Relaxed structures from a DFT study of an adlayer of CH3O on Al-terminated Ni2Al3(10-11)

They can include metastable forms and reference structures, such as a clean host or a free molecule. Learned potentials proposed many of the starting structures, and made any amorphous part.

A slab (Al60C11H33Ni30O11), relaxed in rev-vdW-DF2 with the first 50 atoms held:
145
Lattice="11.7163 0 0 -5.5533 10.3166 0 0 0 25" pbc="T T F"
Al 5.361 1.13 6
Al 1.908 3.193 6
Al -1.546 5.256 6
Al 6.716 7.32 6
Al 3.262 9.383 6
Al 2.685 0.572 6.107
Al 8.154 1.882 6.054
Al -0.769 2.635 6.107
Al 4.7 3.946 6.054
Al 7.493 4.698 6.107
Al 1.246 6.009 6.054
Al 4.039 6.762 6.107
Al -2.208 8.072 6.054
Al 0.585 8.825 6.107
Al 6.055 10.136 6.054
Ni 9.837 0.777 7.418
Ni 6.383 2.841 7.418
Ni 2.929 4.904 7.418
Ni -0.524 6.967 7.418
Ni -3.978 9.031 7.418
Ni 7.162 0.221 7.528
Ni 3.708 2.284 7.528
Ni 0.254 4.348 7.528
Ni -3.2 6.411 7.528
Ni 5.063 8.474 7.528
Al 2.598 0.427 8.839
Al -0.856 2.49 8.839
Al 7.407 4.553 8.839
Al 3.953 6.617 8.839
Al 0.499 8.68 8.839
Al 5.391 1.179 8.892
Al 8.184 1.932 8.946
Al 1.937 3.243 8.892
Al 4.73 3.995 8.946
Al -1.517 5.306 8.892
Al 1.276 6.059 8.946
Al 6.746 7.369 8.892
Al -2.178 8.122 8.946
Al 3.292 9.433 8.892
Al 6.085 10.185 8.946
Ni 7.074 0.074 10.257
Ni 3.62 2.138 10.257
Ni 0.166 4.201 10.257
Ni -3.287 6.264 10.257
Ni 4.975 8.328 10.257
Ni 0.945 1.582 10.366
Ni 9.207 3.645 10.366
Ni 5.753 5.708 10.366
Ni 2.299 7.771 10.366
Ni -1.155 9.835 10.366
Al -2.255 7.978 11.638
Al 6.014 10.059 11.573
Al 2.638 0.514 11.712
Al 5.471 1.236 11.709
Al 8.115 1.809 11.685
Al -0.83 2.53 11.699
Al 1.982 3.336 11.71
Al 4.686 3.852 11.691
Al 3.947 6.629 11.735
Al 6.76 7.424 11.691
Al 3.316 9.499 11.682
Al 7.489 4.627 11.831
Al -1.494 5.352 11.823
Al 1.152 5.922 11.775
Al 0.513 8.725 11.762
Ni 9.885 0.836 13.107
Ni 0.871 1.421 13.113
Ni 5.683 5.555 13.138
Ni -3.931 9.118 13.082
Ni -1.305 9.719 13.074
Ni 9.203 3.455 13.246
Ni 2.153 7.629 13.225
Ni 6.542 2.904 13.272
Ni 2.97 4.98 13.278
Ni -0.542 7.082 13.29
Al 5.162 1.276 14.3
Al 2.156 3.037 14.346
Al 6.746 7.298 14.309
Al 3.399 9.291 14.3
Al 5.94 9.873 14.268
Al -0.748 2.422 14.526
Al -2.355 8.055 14.523
Al 4.731 3.899 14.579
Al -1.512 5.264 14.611
Al 4.071 6.719 14.574
Al 2.561 0.393 14.671
Al 8.219 1.686 14.746
Al 0.426 8.853 14.66
Al 7.401 4.247 15.092
Al 1.379 6.279 15.054
O 8.393 0.031 15.726
O 5.691 0.119 15.687
O 0.059 5.173 15.795
O 2.238 1.879 15.907
O 8.804 5.185 15.931
O -2.626 9.409 16.031
O 5.775 4.543 16.111
O 3.02 6.196 16.132
O 7.793 2.73 16.237
O 0.805 7.808 16.184
O -0.917 2.254 16.281
H 4.085 2.34 16.73
H -0.125 0.42 16.856
H -2.535 6.989 16.863
H -4.367 8.658 16.919
C 3.034 2.209 17.037
H 0.84 3.681 17.021
C -3.072 6.052 17.05
H 4.288 9.513 16.964
C 3.269 9.932 17.024
C 5.792 0.446 17.071
C 0.278 4.615 17.105
C -0.345 1.434 17.249
H 6.101 1.492 17.169
H 7.582 6.298 17.202
C -3.453 9.233 17.177
C -0.047 7.774 17.33
H -0.821 8.546 17.256
H -0.544 6.804 17.416
H 2.599 9.145 17.386
H 2.687 3.155 17.481
C 5.505 4.326 17.493
C 3.207 6.584 17.491
H 4.816 0.3 17.556
H 0.601 1.841 17.644
C 8.275 2.878 17.576
H 9.369 2.861 17.585
H -0.684 4.395 17.585
H 4.234 6.957 17.642
H 0.972 10.127 17.571
H -3.764 10.205 17.577
H 8.817 0.455 17.723
H 4.433 4.434 17.675
H 0.847 5.324 17.724
H 2.982 1.421 17.803
H 5.81 3.322 17.823
H 2.5 7.372 17.778
H 7.928 3.827 17.998
H -2.661 5.586 17.963
H -2.904 8.695 17.97
H 10.687 1.313 18.111
H 6.035 5.073 18.108
H 7.872 2.075 18.215
H 3.044 5.723 18.162
H 0.538 7.948 18.252

A slab (Al60C11H33Ni30O11), relaxed in rev-vdW-DF2 with the first 50 atoms held:
145
Lattice="11.7163 0 0 -5.5533 10.3166 0 0 0 25" pbc="T T F"
Al 5.361 1.13 6
Al 1.908 3.193 6
Al -1.546 5.256 6
Al 6.716 7.32 6
Al 3.262 9.383 6
Al 2.685 0.572 6.107
Al 8.154 1.882 6.054
Al -0.769 2.635 6.107
Al 4.7 3.946 6.054
Al 7.493 4.698 6.107
Al 1.246 6.009 6.054
Al 4.039 6.762 6.107
Al -2.208 8.072 6.054
Al 0.585 8.825 6.107
Al 6.055 10.136 6.054
Ni 9.837 0.777 7.418
Ni 6.383 2.841 7.418
Ni 2.929 4.904 7.418
Ni -0.524 6.967 7.418
Ni -3.978 9.031 7.418
Ni 7.162 0.221 7.528
Ni 3.708 2.284 7.528
Ni 0.254 4.348 7.528
Ni -3.2 6.411 7.528
Ni 5.063 8.474 7.528
Al 2.598 0.427 8.839
Al -0.856 2.49 8.839
Al 7.407 4.553 8.839
Al 3.953 6.617 8.839
Al 0.499 8.68 8.839
Al 5.391 1.179 8.892
Al 8.184 1.932 8.946
Al 1.937 3.243 8.892
Al 4.73 3.995 8.946
Al -1.517 5.306 8.892
Al 1.276 6.059 8.946
Al 6.746 7.369 8.892
Al -2.178 8.122 8.946
Al 3.292 9.433 8.892
Al 6.085 10.185 8.946
Ni 7.074 0.074 10.257
Ni 3.62 2.138 10.257
Ni 0.166 4.201 10.257
Ni -3.287 6.264 10.257
Ni 4.975 8.328 10.257
Ni 0.945 1.582 10.366
Ni 9.207 3.645 10.366
Ni 5.753 5.708 10.366
Ni 2.299 7.771 10.366
Ni -1.155 9.835 10.366
Al 5.476 1.255 11.648
Al 3.304 9.522 11.649
Al 2.627 0.478 11.733
Al 8.108 1.821 11.655
Al -0.841 2.507 11.684
Al 1.986 3.305 11.743
Al 4.664 3.876 11.688
Al 6.763 7.432 11.742
Al -2.273 7.993 11.668
Al 0.518 8.688 11.721
Al 5.988 10.037 11.659
Al 7.481 4.644 11.77
Al -1.479 5.364 11.799
Al 1.189 5.899 11.773
Al 3.971 6.67 11.801
Ni 9.832 0.875 13.138
Ni 0.87 1.417 13.066
Ni -1.238 9.715 13.08
Ni 6.516 2.949 13.16
Ni 9.176 3.498 13.2
Ni 5.695 5.572 13.156
Ni 2.181 7.601 13.243
Ni 2.977 4.947 13.346
Ni -0.501 7.067 13.265
Ni -3.982 9.134 13.266
Al 5.218 1.286 14.194
Al 3.519 9.257 14.207
Al 2.011 3.059 14.419
Al 6.578 7.41 14.423
Al -0.726 2.465 14.523
Al -2.266 8.033 14.519
Al 0.569 8.931 14.537
Al 8.105 1.736 14.612
Al 4.737 3.827 14.59
Al -1.494 5.256 14.574
Al 5.945 10.162 14.563
Al 2.701 0.346 14.705
Al 7.348 4.561 14.74
Al 3.979 6.606 14.769
Al 1.183 6.342 15.083
O 6.489 0.341 15.365
O 8.746 5.202 15.803
O 2.329 1.744 15.911
O -0.135 5.308 15.948
O -0.496 1.108 15.997
O 5.97 4.247 16.044
O 5.421 7.074 15.972
O -2.311 9.285 16.042
O 0.573 7.918 16.1
O 2.729 6.354 16.213
O 8.288 2.306 16.293
C 6.118 0.522 16.755
H 4.007 2.524 16.837
H 5.131 0.071 16.915
H 0.871 3.739 16.884
H 5.692 8.915 16.907
H 6.087 1.596 16.966
H -0.912 3.675 16.951
C -0.041 4.347 16.994
C 3.073 1.997 17.091
H 3.144 4.516 17.078
C 5.233 7.933 17.094
H -3.884 8.402 17.095
C -2.942 5.582 17.177
C -0.032 0.999 17.335
H 4.16 8.098 17.286
C -2.907 8.886 17.269
H 6.865 0.042 17.392
H 0.93 0.477 17.371
C 2.994 5.569 17.364
H -2.036 6.176 17.364
H 7.893 6.188 17.428
H 8.983 0.716 17.452
C 8.694 1.783 17.519
C 6.006 4.184 17.46
C 0.632 7.915 17.513
H 3.347 1.062 17.597
H 0.108 1.986 17.796
H 2.481 2.611 17.79
H 6.909 3.653 17.789
H 8.795 4.687 17.817
H -2.252 8.172 17.79
H 9.563 2.335 17.922
H 5.129 3.649 17.855
H 6.004 5.197 17.895
H 3.904 5.925 17.865
H 0.366 6.913 17.887
H 1.647 8.162 17.877
H -0.083 8.629 17.945
H -3.065 9.745 17.939
H 10.961 0.441 17.953
H -0.032 4.844 17.982
H 5.702 7.489 17.991
H 2.159 5.628 18.078
H 7.893 1.859 18.284

A slab (Al60C11H33Ni30O11), relaxed in rev-vdW-DF2 with the first 50 atoms held:
145
Lattice="11.7163 0 0 -5.5533 10.3166 0 0 0 25" pbc="T T F"
Al 5.361 1.13 6
Al 1.908 3.193 6
Al -1.546 5.256 6
Al 6.716 7.32 6
Al 3.262 9.383 6
Al 2.685 0.572 6.107
Al 8.154 1.882 6.054
Al -0.769 2.635 6.107
Al 4.7 3.946 6.054
Al 7.493 4.698 6.107
Al 1.246 6.009 6.054
Al 4.039 6.762 6.107
Al -2.208 8.072 6.054
Al 0.585 8.825 6.107
Al 6.055 10.136 6.054
Ni 9.837 0.777 7.418
Ni 6.383 2.841 7.418
Ni 2.929 4.904 7.418
Ni -0.524 6.967 7.418
Ni -3.978 9.031 7.418
Ni 7.162 0.221 7.528
Ni 3.708 2.284 7.528
Ni 0.254 4.348 7.528
Ni -3.2 6.411 7.528
Ni 5.063 8.474 7.528
Al 2.598 0.427 8.839
Al -0.856 2.49 8.839
Al 7.407 4.553 8.839
Al 3.953 6.617 8.839
Al 0.499 8.68 8.839
Al 5.391 1.179 8.892
Al 8.184 1.932 8.946
Al 1.937 3.243 8.892
Al 4.73 3.995 8.946
Al -1.517 5.306 8.892
Al 1.276 6.059 8.946
Al 6.746 7.369 8.892
Al -2.178 8.122 8.946
Al 3.292 9.433 8.892
Al 6.085 10.185 8.946
Ni 7.074 0.074 10.257
Ni 3.62 2.138 10.257
Ni 0.166 4.201 10.257
Ni -3.287 6.264 10.257
Ni 4.975 8.328 10.257
Ni 0.945 1.582 10.366
Ni 9.207 3.645 10.366
Ni 5.753 5.708 10.366
Ni 2.299 7.771 10.366
Ni -1.155 9.835 10.366
Al 8.097 1.823 11.635
Al 6.025 10.061 11.557
Al 2.637 0.501 11.74
Al 5.451 1.226 11.724
Al -0.822 2.546 11.682
Al 1.985 3.336 11.71
Al 4.676 3.849 11.682
Al 6.748 7.429 11.706
Al -2.26 7.99 11.658
Al 3.319 9.469 11.714
Al 7.48 4.641 11.82
Al -1.488 5.362 11.823
Al 1.164 5.928 11.777
Al 3.96 6.648 11.769
Al 0.524 8.72 11.773
Ni 9.88 0.87 13.051
Ni 0.853 1.422 13.108
Ni 5.67 5.56 13.096
Ni -1.289 9.722 13.127
Ni 6.497 2.91 13.221
Ni 9.181 3.476 13.189
Ni 2.192 7.594 13.23
Ni -3.943 9.094 13.154
Ni 2.987 4.986 13.327
Ni -0.522 7.099 13.288
Al 5.847 9.847 14.198
Al 2.107 3.061 14.336
Al 6.826 7.191 14.335
Al 5.231 1.222 14.373
Al 3.265 9.394 14.37
Al 8.097 1.587 14.493
Al -0.802 2.446 14.482
Al 4.752 3.895 14.565
Al -1.55 5.283 14.6
Al -2.316 8.055 14.579
Al 2.533 0.385 14.713
Al 4.119 6.732 14.724
Al 0.528 8.894 14.675
Al 1.378 6.222 15.042
Al 7.456 4.098 15.095
O 0.056 5.073 15.75
O 5.647 0.062 15.852
O 2.266 1.924 15.868
O 8.773 5.118 15.946
O 5.672 7.162 15.856
O 7.894 2.541 16.113
O 5.84 4.358 16.098
O 0.772 7.722 16.134
O -2.732 9.424 16.08
O -0.858 2.231 16.218
O 2.966 6.195 16.196
H 0.323 0.566 16.59
H 6.708 8.7 16.777
H -2.705 6.916 16.945
C 5.808 8.092 16.932
H 7.384 0.065 17.003
H 3.996 1.855 17.042
C 2.993 2.308 17.036
H 4.938 8.767 16.978
C 6.31 0.317 17.089
C -0.403 1.248 17.076
H 3.1 3.403 17.052
H 0.798 3.622 17.061
C 0.236 4.56 17.088
C -3.177 5.935 17.093
H 7.465 6.1 17.227
H -0.698 6.759 17.245
H -0.774 8.525 17.233
H 6.213 1.376 17.347
C -0.095 7.673 17.255
C 8.404 2.533 17.443
H 2.837 7.902 17.416
H 10.483 0.617 17.454
H 9.271 3.197 17.527
C 5.551 4.26 17.486
H -0.741 4.357 17.544
C 3.027 6.817 17.484
C -2.816 9.556 17.492
H 8.722 1.52 17.722
H 4.572 4.713 17.69
H 0.777 5.293 17.701
H 5.525 3.211 17.824
H -3.699 10.149 17.775
H 2.446 1.993 17.939
H 4.016 6.652 17.928
H 5.904 7.555 17.893
H 0.318 10.029 17.895
H -1.925 10.058 17.907
H 0.104 1.691 17.962
H -2.756 5.461 17.997
H -2.91 8.569 17.974
H 7.621 2.856 18.148
H 6.309 4.789 18.083
H 2.28 6.372 18.158
H 0.484 7.703 18.196

A slab (Al60C13H39Ni30O13), relaxed in rev-vdW-DF2 with the first 50 atoms held:
155
Lattice="11.7163 0 0 -5.5533 10.3166 0 0 0 25" pbc="T T F"
Al 5.361 1.13 6
Al 1.908 3.193 6
Al -1.546 5.256 6
Al 6.716 7.32 6
Al 3.262 9.383 6
Al 2.685 0.572 6.107
Al 8.154 1.882 6.054
Al -0.769 2.635 6.107
Al 4.7 3.946 6.054
Al 7.493 4.698 6.107
Al 1.246 6.009 6.054
Al 4.039 6.762 6.107
Al -2.208 8.072 6.054
Al 0.585 8.825 6.107
Al 6.055 10.136 6.054
Ni 9.837 0.777 7.418
Ni 6.383 2.841 7.418
Ni 2.929 4.904 7.418
Ni -0.524 6.967 7.418
Ni -3.978 9.031 7.418
Ni 7.162 0.221 7.528
Ni 3.708 2.284 7.528
Ni 0.254 4.348 7.528
Ni -3.2 6.411 7.528
Ni 5.063 8.474 7.528
Al 2.598 0.427 8.839
Al -0.856 2.49 8.839
Al 7.407 4.553 8.839
Al 3.953 6.617 8.839
Al 0.499 8.68 8.839
Al 5.391 1.179 8.892
Al 8.184 1.932 8.946
Al 1.937 3.243 8.892
Al 4.73 3.995 8.946
Al -1.517 5.306 8.892
Al 1.276 6.059 8.946
Al 6.746 7.369 8.892
Al -2.178 8.122 8.946
Al 3.292 9.433 8.892
Al 6.085 10.185 8.946
Ni 7.074 0.074 10.257
Ni 3.62 2.138 10.257
Ni 0.166 4.201 10.257
Ni -3.287 6.264 10.257
Ni 4.975 8.328 10.257
Ni 0.945 1.582 10.366
Ni 9.207 3.645 10.366
Ni 5.753 5.708 10.366
Ni 2.299 7.771 10.366
Ni -1.155 9.835 10.366
Al -1.453 5.443 11.614
Al -2.315 8.034 11.634
Al 3.356 9.543 11.637
Al 6.056 10.015 11.63
Al 5.472 1.241 11.71
Al 8.11 1.819 11.709
Al -0.82 2.522 11.691
Al 1.947 3.306 11.736
Al 4.67 3.842 11.679
Al 0.528 8.747 11.714
Al 2.636 0.511 11.801
Al 7.477 4.628 11.815
Al 1.203 5.915 11.756
Al 3.959 6.644 11.753
Al 6.741 7.382 11.782
Ni 0.849 1.364 13.131
Ni 5.654 5.519 13.148
Ni -1.258 9.711 13.057
Ni 9.921 0.89 13.164
Ni 9.234 3.522 13.194
Ni 2.957 4.916 13.228
Ni -0.465 7.146 13.184
Ni 2.181 7.699 13.211
Ni 6.52 2.929 13.293
Ni -3.988 9.03 13.274
Al -1.327 5.259 14.183
Al 3.232 9.469 14.242
Al 5.069 1.291 14.288
Al 2.369 2.711 14.332
Al -0.655 2.523 14.539
Al 6.7 7.188 14.471
Al -2.223 7.983 14.46
Al 5.865 9.949 14.474
Al 4.676 3.872 14.608
Al 3.93 6.623 14.586
Al 8.209 1.91 14.685
Al 0.386 8.995 14.667
Al 1.177 6.418 14.937
Al 7.225 4.42 15.053
Al -3.381 10.277 15.177
O -0.021 5.156 15.637
O 8.246 0.269 15.697
O 7.748 6.103 15.722
O 5.193 7.406 15.736
O 5.52 0.219 15.783
O 2.373 1.597 16
O 2.678 6.229 16.036
O 8.051 3.134 16.204
O 0.596 7.845 16.158
O -2.45 8.93 16.156
O -4.993 9.938 16.188
O -0.694 2.495 16.315
O 5.581 4.398 16.253
H -1.335 6.473 16.528
H 3.006 4.305 16.683
C -0.858 5.504 16.739
C 9.132 0.165 16.825
H 9.916 0.931 16.761
H 6.587 1.652 16.807
H 4.116 2.279 16.835
H -1.625 4.728 16.846
H 4.048 9.494 16.83
C 6.071 0.712 17.005
C 3.15 1.865 17.149
H 0.94 3.499 17.075
C 2.667 5.278 17.074
C 7.792 6.472 17.107
C 4.955 7.357 17.145
H -4.019 7.557 17.18
H 6.776 0.007 17.431
C 0.1 2.876 17.395
H 3.921 7.655 17.355
H 2.147 8.406 17.45
H 1.653 5.145 17.469
H 5.091 6.338 17.514
C 1.134 7.981 17.469
C -1.967 8.848 17.492
C 8.424 3.117 17.585
C 5.518 3.986 17.617
H -2.974 6.171 17.559
H -1.147 9.551 17.647
C -5.029 10.062 17.594
H 5.282 0.889 17.748
H 3.322 0.954 17.733
H 9.469 2.816 17.674
H -0.289 5.587 17.676
H 6.981 6.004 17.663
H -1.588 7.844 17.707
H 5.63 8.023 17.677
H 8.572 0.289 17.766
H 2.642 2.592 17.8
H 5.903 2.977 17.768
H 1.287 0.452 17.94
H 0.507 2.019 17.938
H 3.311 5.595 17.906
H 11.264 0.092 17.961
H 4.492 4.009 17.996
H 8.284 4.107 18.036
H 1.193 7.005 17.966
H -0.481 3.453 18.144
H 0.495 8.618 18.092
H -4.804 9.102 18.087
H 7.808 2.403 18.158
H -2.765 9.069 18.216
H 6.111 4.651 18.263

A slab (Al60C13H39Ni30O13), relaxed in rev-vdW-DF2 with the first 50 atoms held:
155
Lattice="11.7163 0 0 -5.5533 10.3166 0 0 0 25" pbc="T T F"
Al 5.361 1.13 6
Al 1.908 3.193 6
Al -1.546 5.256 6
Al 6.716 7.32 6
Al 3.262 9.383 6
Al 2.685 0.572 6.107
Al 8.154 1.882 6.054
Al -0.769 2.635 6.107
Al 4.7 3.946 6.054
Al 7.493 4.698 6.107
Al 1.246 6.009 6.054
Al 4.039 6.762 6.107
Al -2.208 8.072 6.054
Al 0.585 8.825 6.107
Al 6.055 10.136 6.054
Ni 9.837 0.777 7.418
Ni 6.383 2.841 7.418
Ni 2.929 4.904 7.418
Ni -0.524 6.967 7.418
Ni -3.978 9.031 7.418
Ni 7.162 0.221 7.528
Ni 3.708 2.284 7.528
Ni 0.254 4.348 7.528
Ni -3.2 6.411 7.528
Ni 5.063 8.474 7.528
Al 2.598 0.427 8.839
Al -0.856 2.49 8.839
Al 7.407 4.553 8.839
Al 3.953 6.617 8.839
Al 0.499 8.68 8.839
Al 5.391 1.179 8.892
Al 8.184 1.932 8.946
Al 1.937 3.243 8.892
Al 4.73 3.995 8.946
Al -1.517 5.306 8.892
Al 1.276 6.059 8.946
Al 6.746 7.369 8.892
Al -2.178 8.122 8.946
Al 3.292 9.433 8.892
Al 6.085 10.185 8.946
Ni 7.074 0.074 10.257
Ni 3.62 2.138 10.257
Ni 0.166 4.201 10.257
Ni -3.287 6.264 10.257
Ni 4.975 8.328 10.257
Ni 0.945 1.582 10.366
Ni 9.207 3.645 10.366
Ni 5.753 5.708 10.366
Ni 2.299 7.771 10.366
Ni -1.155 9.835 10.366
Al 6.805 7.442 11.631
Al -2.266 8.004 11.632
Al 6.028 10.05 11.627
Al 5.477 1.243 11.687
Al 8.113 1.821 11.678
Al -0.812 2.533 11.705
Al 1.958 3.324 11.737
Al 4.675 3.859 11.678
Al 0.53 8.718 11.738
Al 3.323 9.538 11.654
Al 2.647 0.539 11.775
Al 7.477 4.643 11.832
Al -1.479 5.362 11.779
Al 1.183 5.911 11.772
Al 3.968 6.683 11.81
Ni -1.243 9.726 13.018
Ni 9.911 0.874 13.134
Ni 0.862 1.387 13.167
Ni 6.511 2.901 13.231
Ni 9.206 3.48 13.196
Ni 3.006 4.944 13.247
Ni 5.656 5.549 13.164
Ni -0.547 7.102 13.242
Ni -3.939 9.142 13.192
Ni 2.117 7.607 13.264
Al 5.055 1.301 14.247
Al 6.546 7.395 14.168
Al 3.383 9.256 14.234
Al 2.396 2.764 14.32
Al -1.772 5.357 14.51
Al -2.262 8.12 14.468
Al 5.856 9.922 14.455
Al 8.174 1.675 14.61
Al -0.708 2.523 14.563
Al 4.724 3.889 14.584
Al 0.423 9.003 14.652
Al 3.852 6.609 14.918
Al 7.301 4.172 15.045
Al 0.912 6.396 15.022
Al 2.133 0.111 15.178
O 8.244 0.022 15.629
O 5.569 0.244 15.696
O -0.377 5.29 15.809
O 8.469 5.366 15.782
O 2.45 1.724 16.003
O 7.937 2.738 16.137
O 2.351 5.943 16.05
O -5.034 10.151 16.138
O 5.738 4.323 16.193
O 0.561 7.897 16.181
O -2.45 9.125 16.157
O -0.709 2.595 16.324
O 4.718 7.185 16.429
H 1.543 4.099 16.544
H -3.425 7.3 16.489
H 9.931 0.769 16.608
H 3.307 4.238 16.655
H 6.848 6.302 16.689
C 7.948 6.294 16.734
H 4.112 9.323 16.733
C 3.62 10.303 16.732
C 2.368 4.773 16.824
C 5.943 0.702 16.992
H 6.054 1.786 16.951
H 4.097 2.34 17.091
C -0.736 5.399 17.19
H 6.893 0.272 17.296
C 3.086 1.952 17.253
H 2.277 8.358 17.277
H 6.691 8.452 17.345
H 0.76 1.655 17.427
H -1.443 4.602 17.438
H -1.192 6.376 17.391
C 1.244 8.033 17.429
C -5.106 9.544 17.417
C -0.1 2.312 17.543
C 8.328 2.85 17.5
H -1.139 8.26 17.485
C -2.065 8.835 17.503
H 9.367 2.56 17.618
C 5.617 4.219 17.609
H 8.648 0.132 17.689
H 5.184 0.433 17.734
H 3.145 1.024 17.826
H 8.222 3.889 17.837
H 0.153 5.299 17.825
H 8.283 6.03 17.753
C 4.486 7.128 17.81
H 2.515 2.667 17.859
H 4.622 4.532 17.94
H 2.286 5.006 17.906
H 5.66 9.787 17.91
H 5.79 3.197 17.974
H 1.269 7.068 17.952
H -2.837 8.262 18.036
H 7.696 2.218 18.147
H 0.228 3.23 18.066
H 6.346 4.872 18.106
H 3.693 6.42 18.098
H 0.727 8.755 18.075
H -1.894 9.748 18.081
H -4.304 9.934 18.061
H -0.802 1.802 18.238
H 4.186 8.112 18.226
H 5.405 6.838 18.355

A slab (Al60C13H39Ni30O13), relaxed in rev-vdW-DF2 with the first 50 atoms held:
155
Lattice="11.7163 0 0 -5.5533 10.3166 0 0 0 25" pbc="T T F"
Al 5.361 1.13 6
Al 1.908 3.193 6
Al -1.546 5.256 6
Al 6.716 7.32 6
Al 3.262 9.383 6
Al 2.685 0.572 6.107
Al 8.154 1.882 6.054
Al -0.769 2.635 6.107
Al 4.7 3.946 6.054
Al 7.493 4.698 6.107
Al 1.246 6.009 6.054
Al 4.039 6.762 6.107
Al -2.208 8.072 6.054
Al 0.585 8.825 6.107
Al 6.055 10.136 6.054
Ni 9.837 0.777 7.418
Ni 6.383 2.841 7.418
Ni 2.929 4.904 7.418
Ni -0.524 6.967 7.418
Ni -3.978 9.031 7.418
Ni 7.162 0.221 7.528
Ni 3.708 2.284 7.528
Ni 0.254 4.348 7.528
Ni -3.2 6.411 7.528
Ni 5.063 8.474 7.528
Al 2.598 0.427 8.839
Al -0.856 2.49 8.839
Al 7.407 4.553 8.839
Al 3.953 6.617 8.839
Al 0.499 8.68 8.839
Al 5.391 1.179 8.892
Al 8.184 1.932 8.946
Al 1.937 3.243 8.892
Al 4.73 3.995 8.946
Al -1.517 5.306 8.892
Al 1.276 6.059 8.946
Al 6.746 7.369 8.892
Al -2.178 8.122 8.946
Al 3.292 9.433 8.892
Al 6.085 10.185 8.946
Ni 7.074 0.074 10.257
Ni 3.62 2.138 10.257
Ni 0.166 4.201 10.257
Ni -3.287 6.264 10.257
Ni 4.975 8.328 10.257
Ni 0.945 1.582 10.366
Ni 9.207 3.645 10.366
Ni 5.753 5.708 10.366
Ni 2.299 7.771 10.366
Ni -1.155 9.835 10.366
Al -1.453 5.446 11.614
Al -2.313 8.035 11.641
Al 6.045 10.014 11.637
Al 5.474 1.242 11.703
Al 8.112 1.818 11.698
Al -0.812 2.528 11.692
Al 1.947 3.307 11.736
Al 4.669 3.842 11.669
Al 0.528 8.742 11.712
Al 3.335 9.534 11.675
Al 2.64 0.514 11.811
Al 7.478 4.628 11.809
Al 1.205 5.918 11.759
Al 3.96 6.651 11.76
Al 6.743 7.383 11.785
Ni 9.916 0.9 13.148
Ni 0.842 1.349 13.138
Ni 5.654 5.517 13.117
Ni -1.242 9.715 13.063
Ni 9.236 3.522 13.176
Ni 2.962 4.924 13.229
Ni -0.464 7.147 13.187
Ni 2.175 7.699 13.216
Ni 6.519 2.925 13.27
Ni -3.979 9.03 13.284
Al -1.317 5.251 14.177
Al 5.066 1.299 14.284
Al 2.363 2.716 14.322
Al 3.317 9.409 14.299
Al -0.67 2.497 14.544
Al 6.683 7.171 14.474
Al -2.212 7.984 14.469
Al 5.854 9.914 14.492
Al 4.677 3.873 14.58
Al 3.935 6.617 14.621
Al 8.206 1.881 14.661
Al 0.402 9.046 14.682
Al 7.256 4.394 15.025
Al 1.157 6.445 14.951
Al -3.385 10.275 15.195
O -0.017 5.147 15.629
O 8.211 0.265 15.685
O 7.824 6.073 15.671
O 5.489 0.302 15.828
O 5.28 7.026 15.856
O 2.374 1.619 15.969
O 2.642 6.242 16.047
O 8.126 3.139 16.163
O 5.647 4.226 16.187
O 0.571 7.883 16.159
O -2.419 8.936 16.153
O -4.951 9.95 16.235
O -0.718 2.447 16.316
H -1.303 6.456 16.575
H 10.007 0.479 16.704
C -0.858 5.465 16.739
H 6.348 1.908 16.826
H 4.091 2.334 16.822
H 2.989 4.358 16.801
H -1.644 4.706 16.797
C 8.962 0.216 16.905
H 5.034 8.768 16.914
C 6 0.889 17.033
C 7.788 6.475 17.049
C 3.13 1.905 17.128
H 0.869 3.545 17.054
C 2.642 5.347 17.136
H 7.638 7.557 17.092
C 4.942 7.697 17.059
H 3.906 7.471 17.33
H 3.328 9.536 17.343
H 6.816 0.301 17.435
C 0.1 2.834 17.374
H 1.632 5.237 17.55
H -2.98 6.239 17.545
C 1.038 8.018 17.496
H 2.133 8.052 17.533
C -1.974 8.84 17.502
H 8.568 0.929 17.63
C 8.453 3.184 17.551
C 5.469 4.302 17.592
H 6.98 5.977 17.583
C -4.997 10.045 17.649
H 3.312 0.996 17.712
H 9.452 2.771 17.699
H -0.298 5.471 17.685
H -1.527 7.86 17.693
H -1.212 9.595 17.707
H 5.225 0.939 17.809
H 0.607 1.986 17.838
H 2.598 2.62 17.771
H 4.671 3.635 17.944
H 8.434 4.218 17.921
H 5.2 5.32 17.904
H 3.294 5.709 17.945
H 5.592 7.388 17.89
H 11.33 0.171 18.005
H 1.378 0.35 18.024
H 0.638 8.919 17.967
H 6.38 4.013 18.121
H 0.711 7.158 18.102
H 6.819 9.053 18.119
H 7.732 2.607 18.157
H -0.489 3.317 18.183
H -2.808 8.973 18.206
